Calculated properties

- third TS of the aqueous WO2(OH)-OWO2OH + HF reaction (W-O bond-breaking pathway, cluster model of WO3), 6 further explicit waters, etchant at 1 mol/L, a path on which the metal first binds the new group; at this point: W-O breaks: B3LYP-D4/C-PCM W-O distance (bond to the leaving group) 3.295 Å, magnitude of the imaginary frequency 52 cm-1
- decomposition of adsorbed OC(O)CHCO to adsorbed CHC(O)O and adsorbed CO on the Rh(100) surface: harmonic transition-state theory on rev-vdW-DF2 (remark: this method missed its lab check on barriers) log10 of the forward rate constant in s⁻¹ (200 °C) 5.5, log10 of the forward rate constant in s⁻¹ (300 °C) 7.1, log10 of the forward rate constant in s⁻¹ (400 °C) 8.3, log10 of the backward rate constant in s⁻¹ (300 °C, per site at unit coverages) 1.6
- CO on a clean Si(111) slab with a (2×2) adatom–rest-atom structure, coverage 0.65 per nm², reacted: its C on 2 Si, inserted into a surface bond, and in the surface 1 Si-Si bond opened: HSE06-D3//r2SCAN+rVV10 (remark: the same calculation in r2SCAN+rVV10 missed its lab check; other products may be lower) reactive adsorption energy from the gas (negative if exothermic) -0.68 eV
- the gas-phase abstraction B(CH3)3 + NH2 → B(CH2)(CH3)2 + NH3: PBE0-D3(BJ)//ωB97X-D3(BJ) (remark: the same calculation in ωB97M-V missed its lab check on activation energies) activation enthalpy at 298 K (from separated reactants, doublet path) 8.5 kJ/mol
- clean (111) facet of bixbyite-structured Y2O3, C atom (in C5HF6O2; bonded to H and 2 C) of reacted hexafluoroacetylacetone (enol) (split into C5HF6O2 (on Y) and H (on O)), coverage 0.52 × 10¹⁴ cm⁻²: HSE06 ΔSCF on r2SCAN+rVV10 geometries (remark: not checked against measurements; other products may be lower; less sure, as electrons probably drifted into a level that the hole pulls down) core-level C 1s binding-energy shift (relative to C bonded to H and 2 C in gaseous Hhfac) -1.39 eV
- α-cristobalite SiO2(101) surface with 4.9 single silanols/nm², etch step (*O)3SiF + HF(g) + H2O(g) → (*O)2SiF2 + *OH + H2O(g) (HF breaking the Si-O back bond, with H2O as the proton's relay; biaxially strained by +2%), in-plane cell area of 1.70 nm²: r2SCAN+rVV10 lower bound on the transition state's imaginary frequency 200 cm-1
- PtAl2 in Fm-3m, fluorite-type structure, under a constant hydrostatic pressure of 8 GPa, in shear on (001) along [110], other stresses relaxed, stress and strain counted from the hydrostatic state: DFT-r2SCAN (remark: past the first instability in r2SCAN) distance between the Al-Al neighbours that the load stretches most (at 10.5% shear strain) 3.064 Å, distance between the Al-Al neighbours that the load stretches most (at 14% shear strain) 3.135 Å, distance between the Al-Al neighbours that the load stretches most (at 17.5% shear strain) 3.215 Å, distance between the Al-Al neighbours that the load stretches most (at 21% shear strain) 3.295 Å, distance between the Al-Al neighbours that the load stretches most (at 24.5% shear strain) 3.382 Å, distance between the Al-Al neighbours that the load stretches most (at 28% shear strain) 3.472 Å
- gas-phase dissociative electron attachment e⁻ + BMe2(CH2SiMe3) → BMe(CH2SiMe3)⁻ + CH3: r2SCAN-D4//ωB97X-D3(BJ) (remark: not checked against measurements) thermochemical threshold energy at 0 K 4.12 eV
- a-InGaZnO (In:Ga:Zn = 3:2:1), Zn atom (with a share of the trapped electrons; neighbours O at 1.94, 2.04 and 2.21 Å; nearest metal Ga at 2.51 Å; 1.56 Å from the defect) at an O vacancy (charge 0; the missing O was bonded to 1 Ga and 3 Zn; nearest metals Zn at 1.6 Å, Ga at 1.7 Å, Zn at 2.3 Å, Zn at 2.5 Å and In at 3.2 Å): LAK ΔSCF on r2SCAN geometries (remark: not checked against measurements; a learned potential made the glass) core-level Zn 2p binding-energy shift (relative to its element's mean in the defect-free film) -0.23 eV
- wurtzite aluminum nitride in No. 186, nearest-neighbor B_Al–H_i pair, total magnetic moment 1 μB for q = 0 and 0 μB for q = -1, metastable configuration at q = -1: DFT-r2SCAN (remark: one charge is never the lowest (negative U); such barriers missed their lab check, and real ones can be far lower) classical capture barrier from the configuration-coordinate curves (electron capture at charge 0) 0.09 eV, Marcus capture barrier (electron capture at charge 0) 0.09 eV, Marcus capture barrier (hole capture at charge -1) 2.09 eV
- adsorbate-free bixbyite In2O3(111), etch step CH2F2(g) → CH2F (on 1 O) + F (on 2 In) (CH2F2 breaking its C-F bond), in-plane cell area of 1.78 nm²: rev-vdW-DF2//r2SCAN+rVV10 (remark: not checked against measurements) activation barrier (from the adsorbed state) 1.58 eV, transition-state energy (relative to the separated reactants) 1.03 eV, reverse barrier 2.97 eV
- monoclinic hafnia, nearest-neighbor S_O–H_i pair, on O bonded to 3 Hf at 2.08 Å on average, magnetization 1 μB per cell at charge +2 and 0 μB per cell at charge +1: r2SCAN + one-dimensional multiphonon theory with HSE06 coupling (remark: it has rearranged away from the named sites; one charge is never the lowest (negative U); the host also self-traps holes; such values missed their lab check badly, and real capture can be far faster) direct multiphonon capture cross-section at 300 K (hole capture at charge +1) 5.1e-18 cm²